Computed values

## CuCo (space group Pmm2), ε_biax = +1.5% in the (001) plane
GGA-PBEsol results
remark: doubtful
E_strained − E_unstrained: 4.581 meV/atom

## Mo3Fe5 (space group Im-3m), ε_biax = +1.2% in the (111) plane
SevenNet-l3i5 (machine-learned potential) results
E_strained − E_unstrained: 4.728 meV/atom
direction-averaged in-plane stress σ_ip (positive for tension): 4.934 GPa

## zinc-blende ZnS (space group F-43m), sheared by +3.6% between the [001] and [110] axes
Stillinger-Weber (force field) results
E_strained − E_unstrained: 1.984 meV/atom
σ_shear: 0.926 GPa

## Au2Ni5 (space group C2/m), ε_biax = -3% in the (001) plane, all other strains zero
MACE-MPA-0 (machine-learned potential) results
E_strained − E_unstrained: 29.69 meV/atom
direction-averaged in-plane stress σ_ip (positive for tension): -13.55 GPa

## GeSiO4 (space group Cmmm), +1.5% strain along the [100] axis, no transverse cell relaxation
MACE-MPA-0 (machine-learned potential) results
E_strained − E_unstrained: 3.102 meV/atom
axial stress under uniaxial loading (tensile positive): 7.335 GPa

## brucite MgH2O2 (space group P-3m1), sheared by +6.75% between the [0001] and [1-100] axes
DFT-LDA results
E_strained − E_unstrained: 3.539 meV/atom
σ_shear: 2.153 GPa

## I-AuBr, ε_biax = +1% in the (110) plane
PBE+D3(BJ) results
E_strained − E_unstrained: 0.268 meV/atom
direction-averaged in-plane stress σ_ip (positive for tension): 0.154 GPa

## Ge3Si (space group Pmn2_1), +1.5% uniaxial deformation along [001]
GFN1-xTB (tight binding) results
E_strained − E_unstrained: 1.642 meV/atom
axial stress under uniaxial loading (tensile positive): 1.480 GPa

## Ga2TeSe (space group P-6m2), -2.4% biaxial strain in the (0001) plane
PBE+D3(BJ) results
E_strained − E_unstrained: 9.718 meV/atom
direction-averaged in-plane stress σ_ip (positive for tension): -2.483 GPa

## orthorhombic SnAg3, ε_biax = -1.2% in the (001) plane
GGA-PBEsol results
remark: doubtful
E_strained − E_unstrained: 2.068 meV/atom

## GeSi3 (space group P3m1), -1% biaxial strain in the (10-10) plane
GFN1-xTB (tight binding) results
E_strained − E_unstrained: 2.366 meV/atom
direction-averaged in-plane stress σ_ip (positive for tension): -1.692 GPa

## Cd3Se2Te (space group P3m1), ε_biax = +3% in the (0001) plane
DFT-LDA results
E_strained − E_unstrained: 13.32 meV/atom
direction-averaged in-plane stress σ_ip (positive for tension): 2.373 GPa

## ZrHf3O8 (space group P-4m2), ε_biax = -0.8% in the (100) plane
PET-MAD-S 1.6 (machine-learned potential) results
E_strained − E_unstrained: 1.294 meV/atom
direction-averaged in-plane stress σ_ip (positive for tension): -2.478 GPa

## In2SbBi (space group P2_1/m), ε_biax = +1.6% in the (001) plane
PET-OMAD-S (machine-learned potential) results
E_strained − E_unstrained: 1.467 meV/atom
direction-averaged in-plane stress σ_ip (positive for tension): 0.486 GPa

## anatase (TiO2), ε_biax = -1% in the (110) plane
RPBE results
E_strained − E_unstrained: 1.589 meV/atom
direction-averaged in-plane stress σ_ip (positive for tension): -2.102 GPa

## W2MoO9 (space group Cmmm), -1% biaxial strain in the (010) plane
GGA-PBE results
E_strained − E_unstrained: 4.911 meV/atom
direction-averaged in-plane stress σ_ip (positive for tension): -4.872 GPa

## SnTiBa2O6 (space group P4/mmm), ε_biax = -0.5% in the (001) plane
GGA-PBEsol results
E_strained − E_unstrained: 0.798 meV/atom
direction-averaged in-plane stress σ_ip (positive for tension): -1.668 GPa

## PbLi8O6 (space group R-3), sheared by +4.5% between the [1-100] and [0001] axes
GGA-PBEsol results
E_strained − E_unstrained: 3.470 meV/atom
σ_shear: 2.680 GPa

## Cd2Sn4S3Se3 (space group P2/m), +1% biaxial strain in the (100) plane
GGA-PBEsol results
E_strained − E_unstrained: 1.200 meV/atom
direction-averaged in-plane stress σ_ip (positive for tension): 0.862 GPa

## Zr3HfO8 (space group Amm2), ε_biax = +1.5% in the (001) plane
DFT-LDA results
remark: doubtful: it includes the strain energy of another functional's geometry
E_strained − E_unstrained: 31.92 meV/atom

## Na5Cl3I2 (space group C2/m), +0.5% biaxial strain in the (001) plane
GGA-PBE results
E_strained − E_unstrained: 0.030 meV/atom
direction-averaged in-plane stress σ_ip (positive for tension): 0.176 GPa

## MnNaO2 (space group P-1), -0.5% uniaxial deformation along [001]
PET-OMat-S (machine-learned potential) results
E_strained − E_unstrained: 0.149 meV/atom
axial stress under uniaxial loading (tensile positive): -0.807 GPa

## BiHfSrKO6 (space group F-43m), ε_biax = +0.75% in the (001) plane
GGA-PBEsol results
E_strained − E_unstrained: 1.577 meV/atom
direction-averaged in-plane stress σ_ip (positive for tension): 2.589 GPa

## 2H-WSe2, ε_biax = +3% in the (0001) plane, all other strains zero
PBE+D3(BJ) results
E_strained − E_unstrained: 24.57 meV/atom
direction-averaged in-plane stress σ_ip (positive for tension): 6.299 GPa

## 1T-HfSe2, ε_biax = -0.75% in the (0001) plane
DFT-LDA results
E_strained − E_unstrained: 1.241 meV/atom
direction-averaged in-plane stress σ_ip (positive for tension): -1.178 GPa

## SnSi4Ge5 (space group Imm2), ε_biax = +2% in the (001) plane, all other strains zero
PET-OMAD-S (machine-learned potential) results
E_strained − E_unstrained: 8.435 meV/atom
direction-averaged in-plane stress σ_ip (positive for tension): 2.886 GPa

## HfMgCaGe2 (space group Cmmm), ε_biax = +1% in the (001) plane
MACE-MPA-0 (machine-learned potential) results
E_strained − E_unstrained: 1.543 meV/atom
direction-averaged in-plane stress σ_ip (positive for tension): 1.165 GPa

## NbHfO4 (space group I4_1/amd), ε_biax = +1.5% in the (100) plane, all other strains zero
PET-OMAD-S (machine-learned potential) results
E_strained − E_unstrained: 9.187 meV/atom
direction-averaged in-plane stress σ_ip (positive for tension): 9.204 GPa

## ZnGeN2 (space group R3m), sheared by +0.75% between the [11-20] and [1-100] axes
revPBE+D3(BJ) results
E_strained − E_unstrained: 0.132 meV/atom
σ_shear: 0.540 GPa

## NiPtZr2 (space group Amm2), ε_biax = -0.75% in the (001) plane
PET-OMAD-S (machine-learned potential) results
E_strained − E_unstrained: 1.340 meV/atom
direction-averaged in-plane stress σ_ip (positive for tension): -1.633 GPa

## ReLa2O5 (space group I4/m), -1.5% strain along the [110] axis, no transverse cell relaxation
GGA-PBEsol results
E_strained − E_unstrained: 2.679 meV/atom
axial stress under uniaxial loading (tensile positive): -3.495 GPa

## Mo3W3B2P2 (space group Amm2), ε_biax = +2% in the (001) plane
PET-MAD-S 1.6 (machine-learned potential) results
E_strained − E_unstrained: 12.28 meV/atom
direction-averaged in-plane stress σ_ip (positive for tension): 7.641 GPa